{"compound": "anatase (titanium dioxide)", "system": "interstitial hydrogen atom next to magnesium incorporated on the titanium sublattice, charge -1, atom: Mg with 6 O at 1.99 to 2.13 Å, part of the defect", "method": "r²SCAN ΔSCF", "remark": "such values missed their lab check, which had only other elements; the frozen core may make Mg's shifts 10 to 20% too large", "Mg 2p BE shift referenced to the magnesium-on-titanium defect with charge -2 [eV]": 0.23, "initial-state term of ΔEB(Mg 2p) (reference: Mg on the Ti site, defect charge -2) [eV]": 0.18, "Mg 2p XPS shift due to final-state effects (referenced to magnesium substituting for titanium in the -2 charge state) [eV]": 0.05}
{"compound": "gas-phase dissociative ionization e⁻ + V(OMe)3 → V(OMe)2 + OCH3⁺ (rearranged) + 2 e⁻", "method": "ωB97M-V//ωB97X-D3(BJ)", "remark": "not checked against measurements", "thermochemical reaction threshold ΔE(0 K) [eV]": 10.50}
{"compound": "IrIn3", "space_group": "P42/mnm", "system": "r2SCAN structure", "method": "HSE06 + Boltzmann transport with a constant relaxation time", "remark": "the same calculation in r2SCAN missed its lab check on Hall coefficients for a constant mean free path; the mean Hall coefficient's sign depends on the scattering that is assumed", "low-field ordinary Hall constant at 295 K for a field applied along the a direction (positive if hole-like) [×10⁻¹⁰ m³/C]": 3.04, "ordinary Hall coefficient R0 in the low-field limit (T = 295 K, H ∥ c, negative for electrons) [×10⁻¹⁰ m³/C]": -21.0, "direction-averaged ordinary low-field Hall coefficient RH at 295 K (negative for electrons) [×10⁻¹⁰ m³/C]": -4.98}
{"compound": "a 3-layer stack of WS2 in AbA CaC AbA stacking", "system": "sites lettered from the bottom, anions in capitals", "method": "LDA", "remark": "not checked against measurements", "lattice const. (fixed to the 1L value) [Å]": 3.131, "Δφ (electrostatic potential in vacuum, above minus below) [mV]": 0.0, "vertical electric polarisation P_2D (upwards taken as positive) [pC/m]": 0.000}
{"compound": "the reaction P2* → 2 P* on Al-terminated γ-TiAl(110)", "method": "rev-vdW-DF2", "P–P distance at the transition state (breaking bond) [Å]": 3.96, "modulus of the imaginary harmonic frequency of the transition structure on a rigid slab [cm^-1]": 99, "net Bader charge of the adsorbate at the transition state [e]": -3.18, "ZPE correction to the forward barrier [eV]": -0.02}
{"compound": "single Ta atom on unsupported 1H-phase MoS2 monolayer with a pore left by removing one Mo and its full shell of six S", "system": "at the transition state for crossing the sheet", "method": "r²SCAN+rVV10", "magnitude of z relative to the sheet midplane [Å]": 0.03, "net Bader charge of Ta [e]": 1.02, "Hirshfeld magnetic moment of Ta [μ_B]": 0.11, "total magnetisation [μ_B]": 1, "nearest-neighbour Ta–S distance [Å]": 2.29, "nearest-neighbour Ta–Mo distance [Å]": 2.76}
{"compound": "quartz (silica)", "space_group": "P3_221", "system": "nitrogen incorporated on the oxygen sublattice next to magnesium incorporated on the silicon sublattice, charge -1, spin 1, about C1 symmetry, nucleus: Si with 3 O at 1.60 Å and 1 N at 1.76 Å, 1.76 Å from the atom with the most spin", "method": "PBEsol on HSE06 geometries", "integrated spin magnetization in the atom's Voronoi volume [electrons]": 0.024}
{"compound": "hydrolytic Si–N scission by liquid H2O in a Si(NH2)3-NHSi(OH)3 cluster representing silicon nitride", "system": "3 additional explicit water molecules, pure water, associative mechanism", "method": "ωB97M-V/C-PCM//B3LYP-D4", "remark": "this method missed its lab check; probably overstates the barrier, as another protonated group would leave first; ωB97M-V's Si-N barriers are far below those from measured etch rates", "ΔG‡ at 25 °C (maximum rise in G from the reactants or any prior on- or off-path minimum) [kJ mol⁻¹]": 60.5, "lg(k/s⁻¹) per bond from Eyring theory in pure H2O at 25 °C": 2.2}
{"compound": "zirconium disilicide (ZrSi2)", "space_group": "Cmcm", "system": "H at a vacancy trap on the Zr sublattice", "method": "RPBE on rescaled r²SCAN geometries", "remark": "not checked against measurements; it has a very soft mode at the vacancy, so its vibrations are rough", "base-10 logarithm of the number of vacancies per host atom needed to bind half of the hydrogen atoms at 100 °C": -7.2, "base-10 logarithm of the number of vacancies per host atom needed to bind half of the hydrogen atoms at 400 °C": -4.2, "base-10 logarithm of the number of vacancies per host atom needed to bind half of the hydrogen atoms at 800 °C": -2.8}
{"compound": "alpha-gallium oxide", "system": "yttrium incorporated on the gallium sublattice", "method": "HSE06", "remark": "the carriers may be the host's own; a charge may not be stable; the host's gap may be too narrow", "ε(+2/0) − Ev [eV]": 0.40, "Ec − ε(+2/0) [eV]": 4.23}
{"compound": "4H-SiC", "space_group": "P63mc", "system": "interstitial Co, in the growth that favours it most, with chemical potentials relative to the elements of -0.4 eV for Co", "method": "r²SCAN with HSE06 band edges", "remark": "a lower state may be missing; not checked against measurements", "E_form at the VBM (q = +2) [eV]": 3.11, "E_form at the VBM (q = +1) [eV]": 3.44, "E_form at the VBM (q = 0) [eV]": 5.12, "E_form at the VBM (q = -1) [eV]": 6.95, "defect formation energy at mid-gap [eV]": 5.01}
{"compound": "amorphous phase of In-Ga-Zn-O with 5:1:6 cation stoichiometry", "system": "Zn atom (bonded to 4 O; 2.61 Å from the defect) at interstitial H (charge +1; as a hydroxyl; nearest metals Zn at 2.6 Å, Zn at 2.6 Å, In at 2.6 Å, Zn at 2.8 Å and Zn at 2.8 Å)", "method": "HSE06 on r²SCAN geometries", "remark": "such values missed their lab check; a learned potential made the glass; includes a lasting rearrangement of the glass", "⁶⁷Zn NMR quadrupolar coupling parameter C_Q [MHz]": -21.4}
{"compound": "acidic Si-O hydrolysis of Si(OH)3-OSn(OH)3 (Sn silicate cluster) with H3O⁺(aq)", "system": "extra explicit waters: 3, etchant: 1 M, mechanism: associative", "method": "PBE0-D3(BJ)/SMD//B3LYP-D4", "remark": "this method missed its lab check; includes the metal's uptake of water; the metal may hold too few waters; forms with a further bridge, which can be much lower, were left out", "product-complex free energy at 25 °C, referenced to the free reactants [kJ mol⁻¹]": -15.8}
{"compound": "gaseous Bi(NH2)3", "method": "PBE0-D3(BJ)", "molecular dipole moment [D]": 2.82, "highest occupied molecular orbital eigenvalue, ε_HOMO [eV]": -6.39, "calculated H-L gap [eV]": 5.81, "ZPE [kJ mol⁻¹]": 198.4, "S⦵(298 K) [J/(mol K)]": 359, "harmonic wavenumber of the strongest infrared band [cm^-1]": 512}
{"compound": "perovskite BaTiO3:Ca (7 Ca_Ba per 8 f.u.)", "system": "one quasi-random cell, stress-free, space group Pm", "method": "r²SCAN+rVV10", "remark": "not checked against measurements", "⟨Ca–X⟩ bond length [Å]": 2.482, "length of the shortest bond to any calcium atom [Å]": 2.311, "ECoN(Ca)": 7.7, "maximum displacement d_max of Ca from its ideal site [Å]": 0.46, "⟨Ba–X⟩ bond length [Å]": 2.779, "length of the shortest bond to any barium atom [Å]": 2.655}
{"compound": "LiRhGa2", "space_group": "Fm-3m", "system": "r2SCAN-optimized geometry", "method": "PBEsol", "ρ₀λ product (constant mean free path approximation) [×10⁻¹⁶ Ω m²]": 7.98}
{"compound": "initial adduct of Al(CH3)3 with Si(OCH3)(OSiH3)3 in their gas-phase reaction to form Al(OSi(OSiH3)3)(CH3)2 and C2H6", "system": "singlet; second reactant: a molecular model of a methoxy group; surface modeled: silica", "method": "r²SCAN-D4//ωB97X-D3(BJ)", "remark": "not checked against measurements", "relative enthalpy ΔH at 298 K (isolated reactants taken as zero) [kJ mol⁻¹]": -76.3}
{"compound": "ordered Sc0.125Al0.875N", "space_group": "Cm", "system": "yttrium incorporated on the aluminum sublattice, ordered alloy, 2a site coordinated by 4 N at an average distance of 1.91 Å, under the growth conditions most favorable for this defect, Δμ_Y = -2.89 eV and Δμ_Al = -2.23 eV relative to the elemental phases", "method": "r²SCAN with HSE06 band edges", "remark": "the host itself is unstable; the chemical potentials are unsure; not converged with the cell's size; not checked against measurements", "E_form at the VBM (q = 0) [eV]": 1.57, "E_form at the VBM (q = -1) [eV]": 6.97, "E_form at the VBM (q = -2) [eV]": 12.76}
{"compound": "titanium carbide (TiC)", "space_group": "Fm-3m", "system": "silicon diffusion by exchange with a vacancy, substitutional on the Ti site, paired with V_Ti", "method": "PBEsol on r²SCAN geometries", "remark": "the same calculation in r2SCAN missed its lab check; an upper bound; a lower path may be missing", "diffusion activation energy at constant vacancy concentration [eV]": 4.15}
{"compound": "amorphous InGaZnO4 of low density (5.24 g/cm³)", "system": "Ga atom (with a share of the trapped electrons; neighbours O at 1.87, 1.87 and 1.93 Å; nearest metal Zn at 2.32 Å; 3.42 Å from the defect) at an O vacancy holding one H (charge -1; as H on metal; the missing O was bonded to 1 In and 2 Zn; nearest metals Zn at 1.9 Å, In at 2.4 Å, Zn at 2.8 Å, Ga at 3.2 Å and Ga at 3.4 Å)", "method": "HSE06 ΔSCF on r²SCAN geometries", "remark": "not checked against measurements; a learned potential made the glass; metals trap two of the electrons, and in HSE06 such forms are almost never as stable as charge +1; without the cell's charged background, about 0.2 eV higher per unit of positive charge", "ΔBE(Ga 2p) relative to the Ga mean in the defect-free film [eV]": -0.85}
{"compound": "a Ga dangling bond (backed by three N) near the interface of Si3N4 on the polar faces of Al0.25Ga0.75N", "system": "0.6 Å into the Al0.25Ga0.75N from interface 1, the metal face, (0001), of Al0.25Ga0.75N against Si3N4, total charge 0, reaction: Ga-H + HF → Ga-F + H2", "method": "HISS", "remark": "one path at one site in one model; the bonds that change differ from those named; the start was held apart, and is no minimum; not checked against measurements", "ΔEIS relative to a lone neutral passivated DB and HF gas [eV]": 2.03}
{"compound": "Zr2Al2O7 in non-crystalline form", "system": "reaction Zr-O + H2O → Zr-OH + H-O of one molecule with one Zr-O bond, for cleavage of one typical Zr–O bond of length 2.38 Å, Zr center bound to 7 O, departing O bound to 1 Al and 3 Zr, angles at O of 87°, 90° and 129° to the bond", "method": "r²SCAN on r²SCAN+rVV10 geometries", "remark": "the same calculation in r2SCAN+rVV10 missed its lab check on reaction energies; a learned potential made the glass; other bonds change too; the search is unsure in glasses with a metal; the molecule splits at another bond first; the attacked bond doesn't fully break", "product-state energy with the free molecule plus empty glass as the zero of energy (negative = more stable) [eV]": 1.58}
{"compound": "(10-14) surface of NiCl2", "system": "reaction Ni* + 2 Cl* + 2 C2H6(g) → Ni vacancy + Ni(C2H5)2(g) + 2 HCl(g) at a top Ni atom (originally bonded to 5 Cl), 1.44 nm² slab cell", "method": "RPBE//r²SCAN+rVV10", "remark": "r2SCAN+rVV10 missed its lab check on which materials etch; its electronic state is in doubt", "overall reaction energy per atom removed [eV]": 4.21}
{"compound": "MgO", "space_group": "Fm-3m", "system": "recoiling O atom, bonded to 6 Mg, 184-atom cell at 0 K, kicked about 3° off [100], 3° from pointing at a bonded neighbour, on a line that passes 0.1 Å from the Mg atom 2.1 Å ahead, one trajectory after a recoil of 106 eV", "method": "HSE06 on r²SCAN geometries", "remark": "not checked against measurements", "total formation energy of the relaxed residual defects [eV]": 9.76}